Relaxed structures from a DFT study of O on As's site at the As core of the perfect 60° dislocation in GaAs (F-43m)

They can include metastable forms and reference structures, such as a clean host or a free molecule. Learned potentials proposed many of the starting structures, and made any amorphous part.

The defect in the dipole's cell (As287Ga288O, charge +1), relaxed in r2SCAN:
576
Lattice="18.9511 -19.7375 -0.8986 22.6495 19.7375 0.508 0 0 16.0337" pbc="T T T"
As 24.822 -0.433 -0.23
As 23.022 -3.71 0.021
Ga 25.326 -2.869 0.016
Ga 23.184 -6.173 0.146
As 16.137 -3.769 0.149
Ga 18.374 -2.911 0.05
As 20.641 -16.857 0.212
Ga 23.017 -16.021 0.205
As 23.184 -13.556 0.234
Ga 25.547 -12.764 0.24
As 25.605 -10.275 0.225
Ga 20.926 -9.454 0.227
As 20.878 -6.994 0.174
As 27.961 -6.926 0.201
Ga 16.279 -6.211 0.249
As 30.34 -3.438 0.187
As 11.282 -0.616 0.23
Ga 16.12 -16.033 0.271
As 16.272 -13.577 0.332
Ga 18.574 -12.736 0.268
As 18.62 -10.279 0.274
Ga 27.955 -9.447 0.255
Ga 30.302 -5.996 0.266
Ga 14.066 -9.466 0.39
As 14.013 -7.038 0.397
As 11.785 -10.278 0.52
Ga 11.644 -3.01 0.453
Ga 32.882 -2.741 0.492
Ga 9.484 -6.36 0.631
As 7.171 -7.043 0.73
As 40.431 -0.437 0.668
As 33.504 -0.317 0.736
Ga 35.917 0.445 0.694
As 9.474 -3.976 0.763
As 36.458 2.871 0.84
Ga 5.182 -2.857 0.878
Ga 32.136 3.975 1.009
Ga 34.442 7.051 0.965
As 5.747 -0.443 1.063
Ga 8.177 0.327 1.054
Ga 1.2 0.444 1.055
As 8.835 2.734 1.109
As 29.9 3.115 1.145
As 32.13 6.365 1.064
Ga 11.395 3.364 1.161
As 11.326 5.949 1.2
Ga 27.56 7.078 1.24
Ga 29.817 10.286 1.167
Ga 13.645 6.904 1.305
As 13.657 9.429 1.262
As 27.525 9.499 1.258
Ga 16.002 10.258 1.34
As 16.066 12.749 1.349
Ga 25.335 13.588 1.343
As 16.256 2.819 1.442
Ga 25.44 3.743 1.408
As 18.403 6.142 1.4
As 25.31 6.188 1.35
Ga 20.708 6.976 1.4
As 20.669 9.437 1.373
Ga 22.973 10.277 1.351
As 23.031 12.735 1.381
Ga 18.427 13.549 1.395
As 25.514 16.041 1.422
As 23.203 2.857 1.497
Ga 18.554 3.677 1.486
As 18.626 16.016 1.459
Ga 21.001 16.861 1.469
As 14.497 -0.58 1.569
Ga 16.713 0.38 1.706
Ga 23.624 0.42 1.733
As 21.371 -0.448 1.757
As 28.272 -0.357 1.775
Ga 21.816 -2.885 2.004
As 19.549 -3.733 2.065
As 26.608 -3.655 2.063
Ga 14.968 -2.958 2.128
Ga 28.953 -2.77 2.12
Ga 30.268 0.907 2.065
Ga 19.53 -16.018 2.223
Ga 22.033 -12.731 2.238
As 22.091 -10.267 2.232
Ga 24.42 -9.452 2.22
As 24.391 -6.976 2.164
Ga 19.712 -6.185 2.18
Ga 26.718 -6.135 2.179
As 17.197 -16.881 2.262
As 19.704 -13.56 2.265
Ga 15.177 -12.721 2.349
As 29.121 -10.332 2.27
Ga 17.484 -9.463 2.289
As 17.431 -7.017 2.253
As 31.479 -6.891 2.3
As 15.196 -10.284 2.381
Ga 12.875 -6.264 2.427
Ga 33.858 -6.127 2.449
As 12.768 -3.85 2.419
Ga 10.638 -9.515 2.548
As 34.019 -3.641 2.503
As 10.617 -7.115 2.611
Ga 36.457 -2.865 2.569
As 36.973 -0.432 2.688
Ga 39.356 0.421 2.681
Ga 6.079 -6.206 2.758
Ga 8.463 -3.088 2.809
Ga 32.572 0.732 2.784
As 6.164 -3.774 2.862
Ga 35.46 3.793 2.864
As 35.536 6.217 2.947
As 2.295 -0.412 3.045
As 33.169 3.089 2.982
As 9.072 -0.726 3.097
Ga 4.68 0.438 3.068
As 5.211 2.867 3.097
Ga 7.658 3.622 3.111
As 7.759 6.111 3.142
Ga 30.993 7.119 3.092
As 12.676 2.709 3.249
Ga 28.756 3.906 3.167
As 28.714 6.314 3.228
Ga 10.145 6.868 3.185
As 30.964 9.522 3.151
Ga 12.487 10.313 3.242
As 14.879 6.117 3.337
As 24.115 9.456 3.347
Ga 26.396 10.307 3.28
As 26.431 12.743 3.33
Ga 13.135 0.255 3.376
As 26.592 2.914 3.421
Ga 14.999 3.633 3.397
As 21.883 6.159 3.409
Ga 17.207 6.963 3.389
Ga 24.162 7.008 3.36
As 17.182 9.439 3.355
Ga 19.511 10.261 3.377
As 19.577 12.727 3.397
Ga 21.907 13.564 3.395
Ga 24.446 16.892 3.443
As 19.769 2.855 3.516
Ga 22.042 3.704 3.489
As 22.109 16.023 3.462
As 17.932 -0.451 3.746
Ga 20.184 0.413 3.723
Ga 27.042 0.499 3.729
As 24.821 -0.434 3.786
As 23.027 -3.71 4.037
Ga 18.356 -2.886 4.035
Ga 25.331 -2.87 4.029
As 16.122 -3.767 4.145
As 20.643 -16.854 4.217
Ga 23.02 -16.022 4.203
As 23.184 -13.556 4.238
Ga 25.546 -12.762 4.241
As 25.604 -10.272 4.23
Ga 20.928 -9.456 4.239
As 20.881 -6.996 4.191
As 27.959 -6.917 4.205
Ga 23.187 -6.174 4.157
As 30.34 -3.435 4.197
Ga 16.119 -16.032 4.279
As 16.271 -13.576 4.339
Ga 18.576 -12.739 4.28
As 18.623 -10.284 4.288
Ga 27.95 -9.434 4.251
Ga 16.278 -6.206 4.259
Ga 30.303 -5.993 4.274
Ga 14.067 -9.477 4.406
As 14.015 -7.053 4.415
Ga 11.658 -3.019 4.435
As 11.163 -0.642 4.391
As 11.783 -10.284 4.528
Ga 32.882 -2.74 4.502
Ga 9.476 -6.363 4.643
As 7.166 -7.044 4.74
As 40.44 -0.435 4.673
As 33.503 -0.317 4.745
Ga 35.915 0.445 4.703
As 9.482 -3.975 4.769
As 36.458 2.87 4.848
Ga 5.182 -2.852 4.892
Ga 32.134 3.971 5.018
Ga 34.441 7.046 4.974
As 5.737 -0.436 5.084
Ga 1.214 0.444 5.055
Ga 8.162 0.355 5.076
As 8.824 2.763 5.127
As 32.127 6.361 5.072
As 29.897 3.111 5.154
Ga 11.354 3.467 5.208
As 11.312 6.012 5.222
Ga 29.814 10.284 5.178
Ga 13.65 6.929 5.311
Ga 27.56 7.077 5.251
As 13.659 9.447 5.27
As 27.523 9.498 5.269
Ga 16.005 10.271 5.35
Ga 25.443 3.743 5.421
As 18.407 6.152 5.408
As 25.312 6.188 5.362
Ga 20.713 6.983 5.408
As 20.672 9.443 5.383
Ga 22.977 10.282 5.36
As 23.034 12.739 5.39
As 16.069 12.758 5.359
Ga 18.43 13.556 5.404
Ga 25.338 13.591 5.352
As 25.515 16.044 5.434
As 14.487 -0.557 5.465
As 16.257 2.835 5.453
As 23.208 2.859 5.512
Ga 18.559 3.689 5.491
As 18.63 16.021 5.467
Ga 21.006 16.865 5.476
Ga 16.699 0.392 5.683
As 21.364 -0.442 5.778
As 28.266 -0.357 5.79
Ga 23.621 0.421 5.751
Ga 21.805 -2.881 6.01
As 19.53 -3.717 6.06
As 26.608 -3.658 6.077
Ga 14.946 -2.925 6.116
Ga 28.953 -2.77 6.132
Ga 30.264 0.905 6.081
Ga 19.533 -16.017 6.232
Ga 22.035 -12.733 6.247
As 22.092 -10.269 6.244
Ga 24.422 -9.453 6.229
As 24.391 -6.977 6.176
Ga 19.704 -6.173 6.186
Ga 26.719 -6.139 6.192
As 17.199 -16.879 6.269
As 19.704 -13.557 6.279
As 29.111 -10.293 6.275
Ga 17.484 -9.46 6.3
As 17.426 -7.013 6.265
As 31.48 -6.887 6.311
Ga 15.178 -12.727 6.36
As 15.199 -10.292 6.393
Ga 12.873 -6.259 6.436
As 12.756 -3.839 6.427
Ga 33.86 -6.125 6.46
As 34.021 -3.639 6.513
Ga 10.638 -9.517 6.555
As 10.617 -7.116 6.617
Ga 36.459 -2.864 6.578
As 36.976 -0.431 6.695
Ga 39.36 0.422 6.686
Ga 6.084 -6.195 6.769
Ga 8.492 -3.064 6.816
Ga 32.57 0.73 6.794
As 6.185 -3.757 6.871
Ga 35.46 3.791 6.873
As 33.169 3.087 6.99
As 35.537 6.214 6.956
As 9.077 -0.677 7.144
As 2.287 -0.412 7.056
Ga 4.665 0.441 7.082
As 5.195 2.871 7.106
Ga 7.63 3.633 7.121
Ga 30.993 7.117 7.1
Ga 28.756 3.904 7.177
As 7.749 6.123 7.15
As 28.714 6.312 7.238
Ga 10.116 6.933 7.184
As 30.964 9.52 7.159
Ga 13.257 0.296 7.322
As 12.659 2.743 7.252
As 14.878 6.136 7.343
Ga 12.49 10.32 7.254
Ga 26.397 10.311 7.29
As 26.435 12.749 7.34
As 26.591 2.913 7.433
Ga 14.983 3.659 7.393
As 21.88 6.158 7.419
Ga 17.21 6.969 7.396
Ga 24.16 7.007 7.37
As 17.182 9.444 7.364
As 24.115 9.457 7.357
Ga 19.512 10.262 7.387
As 19.577 12.728 7.406
Ga 21.907 13.564 7.404
As 19.76 2.855 7.524
Ga 22.035 3.702 7.499
As 22.106 16.023 7.471
Ga 24.442 16.892 7.453
Ga 20.148 0.41 7.738
Ga 27.032 0.496 7.743
As 17.881 -0.445 7.76
As 24.808 -0.435 7.805
As 23.017 -3.708 8.045
Ga 18.344 -2.877 8.038
Ga 25.324 -2.871 8.038
As 16.108 -3.745 8.142
As 20.641 -16.857 8.227
Ga 23.017 -16.021 8.218
As 25.605 -10.272 8.243
Ga 20.926 -9.452 8.247
As 20.874 -6.992 8.197
As 27.961 -6.92 8.221
Ga 23.182 -6.173 8.167
As 30.341 -3.436 8.206
Ga 16.121 -16.032 8.288
As 23.185 -13.556 8.25
Ga 25.546 -12.76 8.255
Ga 18.574 -12.729 8.293
As 18.617 -10.269 8.307
Ga 27.951 -9.439 8.277
Ga 16.272 -6.187 8.267
Ga 30.304 -5.994 8.286
As 11.289 -0.635 8.319
As 16.273 -13.575 8.35
Ga 14.068 -9.477 8.412
As 14.016 -7.052 8.419
As 11.785 -10.285 8.534
Ga 11.67 -3.05 8.475
Ga 32.883 -2.739 8.511
Ga 9.48 -6.36 8.647
As 7.168 -7.042 8.749
As 40.433 -0.437 8.682
Ga 35.918 0.446 8.712
As 9.478 -3.969 8.782
As 33.505 -0.316 8.754
Ga 5.185 -2.852 8.9
As 36.459 2.872 8.858
Ga 32.136 3.972 9.027
Ga 34.443 7.045 8.982
As 5.731 -0.43 9.096
Ga 1.204 0.443 9.064
Ga 8.146 0.361 9.124
As 8.798 2.778 9.132
As 32.129 6.361 9.08
As 29.9 3.111 9.162
Ga 11.29 3.577 9.163
As 11.285 6.078 9.202
Ga 29.815 10.284 9.186
Ga 13.646 6.922 9.324
Ga 27.557 7.075 9.26
As 13.657 9.442 9.283
As 27.522 9.497 9.278
As 16.237 2.842 9.448
Ga 25.436 3.738 9.431
As 18.397 6.146 9.418
As 25.308 6.184 9.372
Ga 20.706 6.976 9.418
As 20.667 9.437 9.392
Ga 16.003 10.263 9.363
Ga 22.973 10.277 9.369
As 23.032 12.735 9.399
As 16.067 12.752 9.37
Ga 18.428 13.551 9.415
Ga 25.336 13.59 9.361
As 25.516 16.044 9.441
As 14.421 -0.533 9.518
As 23.198 2.854 9.522
Ga 18.547 3.684 9.499
As 18.627 16.017 9.477
Ga 21.002 16.862 9.485
Ga 16.647 0.414 9.707
As 21.321 -0.446 9.8
As 28.273 -0.359 9.794
Ga 23.59 0.416 9.766
Ga 21.795 -2.881 10.019
As 19.521 -3.72 10.061
As 26.608 -3.658 10.084
Ga 14.93 -2.902 10.114
Ga 28.953 -2.772 10.139
Ga 30.269 0.905 10.084
Ga 19.533 -16.02 10.24
Ga 24.422 -9.453 10.24
As 24.391 -6.978 10.183
Ga 19.697 -6.173 10.194
Ga 26.719 -6.138 10.203
As 17.198 -16.881 10.279
As 19.706 -13.561 10.284
Ga 22.035 -12.732 10.257
As 22.092 -10.268 10.25
As 29.116 -10.32 10.301
Ga 17.473 -9.43 10.318
As 17.405 -6.972 10.293
As 31.479 -6.892 10.321
Ga 15.179 -12.721 10.37
As 15.197 -10.283 10.404
Ga 12.876 -6.274 10.444
Ga 33.857 -6.128 10.469
As 12.77 -3.857 10.452
As 34.02 -3.641 10.522
Ga 10.64 -9.519 10.56
As 10.617 -7.118 10.622
Ga 36.457 -2.865 10.587
Ga 12.43 0.318 10.599
As 36.975 -0.433 10.705
Ga 39.357 0.421 10.696
Ga 6.074 -6.215 10.779
Ga 8.455 -3.112 10.835
Ga 32.573 0.732 10.802
As 6.155 -3.783 10.884
Ga 35.461 3.794 10.883
As 33.17 3.09 11
As 35.538 6.219 10.966
As 2.276 -0.415 11.063
Ga 4.65 0.443 11.092
As 12.526 2.745 11.137
As 5.195 2.87 11.12
Ga 7.632 3.637 11.14
Ga 30.994 7.118 11.107
As 8.999 -0.741 11.163
Ga 28.757 3.905 11.184
As 7.749 6.121 11.168
As 28.715 6.313 11.245
Ga 10.128 6.89 11.232
As 30.965 9.521 11.167
Ga 12.487 10.314 11.268
Ga 26.39 10.3 11.299
As 26.425 12.736 11.35
As 26.594 2.912 11.439
Ga 14.918 3.55 11.393
As 14.842 6.06 11.358
As 21.869 6.142 11.427
Ga 17.176 6.92 11.411
Ga 24.151 6.996 11.38
As 17.166 9.408 11.376
As 24.107 9.446 11.366
Ga 19.497 10.24 11.397
As 19.569 12.711 11.416
Ga 21.899 13.554 11.413
As 19.74 2.835 11.531
Ga 22.022 3.687 11.511
As 22.101 16.015 11.479
Ga 24.437 16.887 11.46
Ga 27.04 0.496 11.743
As 17.788 -0.471 11.795
As 24.818 -0.437 11.799
Ga 20.085 0.394 11.769
As 23.018 -3.711 12.048
Ga 18.337 -2.888 12.038
Ga 25.324 -2.873 12.044
As 20.641 -16.858 12.236
Ga 23.016 -16.021 12.231
As 20.876 -6.993 12.201
As 27.96 -6.923 12.229
Ga 23.183 -6.174 12.172
As 16.065 -3.648 12.194
As 30.341 -3.438 12.214
Ga 16.121 -16.033 12.296
As 23.184 -13.556 12.26
Ga 25.546 -12.763 12.271
Ga 18.575 -12.736 12.295
As 18.621 -10.279 12.301
As 25.605 -10.274 12.254
Ga 20.927 -9.453 12.254
Ga 27.952 -9.442 12.288
Ga 16.243 -6.124 12.301
Ga 30.303 -5.996 12.295
As 16.273 -13.577 12.357
Ga 14.071 -9.47 12.427
As 14.014 -7.041 12.436
Ga 11.658 -2.974 12.443
As 11.132 -0.59 12.371
As 11.787 -10.274 12.545
Ga 32.882 -2.74 12.519
Ga 9.49 -6.367 12.658
As 40.433 -0.438 12.691
Ga 35.917 0.445 12.72
As 7.174 -7.043 12.757
As 9.503 -3.982 12.785
As 33.505 -0.317 12.763
Ga 5.165 -2.862 12.912
As 36.459 2.871 12.866
Ga 32.137 3.976 13.036
Ga 34.443 7.054 12.992
As 5.687 -0.44 13.11
Ga 8.086 0.345 13.127
Ga 1.203 0.443 13.075
As 8.789 2.741 13.149
As 32.131 6.366 13.089
As 29.901 3.116 13.171
Ga 11.325 3.387 13.22
As 11.307 5.96 13.244
Ga 29.819 10.285 13.195
Ga 13.636 6.897 13.334
Ga 27.561 7.076 13.267
As 13.652 9.423 13.289
As 27.526 9.497 13.286
Ga 25.441 3.74 13.437
As 18.356 6.062 13.426
As 25.311 6.185 13.378
Ga 20.672 6.928 13.425
As 20.649 9.402 13.399
Ga 15.997 10.254 13.367
Ga 22.957 10.257 13.377
As 16.064 12.745 13.376
As 23.021 12.719 13.407
Ga 18.425 13.547 13.421
Ga 25.325 13.578 13.37
As 16.136 2.659 13.472
As 23.205 2.854 13.526
Ga 18.474 3.57 13.504
As 18.626 16.014 13.484
As 25.5 16.033 13.451
Ga 21.001 16.86 13.493
As 21.353 -0.451 13.78
As 28.275 -0.357 13.798
Ga 16.501 0.175 13.823
Ga 23.612 0.417 13.756
Ga 21.798 -2.89 14.023
As 19.521 -3.721 14.069
As 26.608 -3.658 14.09
Ga 28.953 -2.771 14.146
Ga 30.269 0.907 14.09
Ga 19.532 -16.02 14.249
Ga 24.421 -9.453 14.248
As 24.391 -6.977 14.19
Ga 19.703 -6.173 14.198
Ga 26.719 -6.139 14.209
Ga 15.001 -2.748 14.245
O 14.85 -0.785 14.204
As 17.198 -16.881 14.287
As 19.705 -13.561 14.291
Ga 22.034 -12.732 14.266
As 22.092 -10.268 14.258
As 29.118 -10.335 14.303
Ga 17.481 -9.453 14.308
As 17.42 -7.002 14.268
As 31.478 -6.897 14.327
Ga 15.179 -12.726 14.377
As 15.199 -10.29 14.411
Ga 12.913 -6.176 14.443
As 12.803 -3.724 14.444
Ga 33.856 -6.13 14.475
As 34.019 -3.643 14.529
Ga 10.659 -9.484 14.573
As 10.655 -7.073 14.636
Ga 36.457 -2.866 14.594
As 36.975 -0.433 14.713
Ga 39.357 0.421 14.705
Ga 6.078 -6.209 14.784
Ga 8.476 -3.097 14.822
Ga 32.572 0.732 14.81
As 6.172 -3.776 14.883
Ga 35.46 3.793 14.89
As 33.169 3.089 15.008
As 35.537 6.217 14.973
As 9.103 -0.737 15.104
As 2.27 -0.415 15.078
Ga 4.642 0.441 15.115
As 5.195 2.866 15.131
Ga 31.003 7.133 15.117
As 12.731 2.56 15.21
Ga 7.637 3.623 15.156
Ga 28.761 3.913 15.192
As 7.754 6.11 15.176
Ga 10.14 6.868 15.231
As 30.982 9.54 15.176
Ga 13.449 0.014 15.335
As 28.723 6.322 15.254
Ga 12.486 10.306 15.272
Ga 26.391 10.303 15.304
As 26.598 2.917 15.446
Ga 14.971 3.612 15.42
As 14.871 6.096 15.36
As 21.871 6.146 15.433
Ga 17.197 6.94 15.413
Ga 24.152 7 15.383
As 17.176 9.42 15.378
As 24.109 9.449 15.373
Ga 19.503 10.248 15.401
As 19.571 12.716 15.421
As 26.429 12.74 15.356
Ga 21.9 13.556 15.42
As 19.747 2.834 15.537
Ga 22.025 3.692 15.508
As 22.1 16.017 15.487
Ga 24.433 16.887 15.471
Ga 20.166 0.4 15.744
Ga 27.044 0.5 15.749
As 17.917 -0.49 15.796
